Calculations on alpha-lithium nitride (-1.5% biaxial strain in the (10-10) plane) with GW (G₀W₀@PBE) yield a theoretical band gap of 1.79 eV. In the lab, unstrained Li3N (P6/mmm) shows a band gap of 2.2 eV (300 K). With r2SCAN+D4, we obtain for GaAlS3 in Cm a theoretical band gap of 1.69 eV.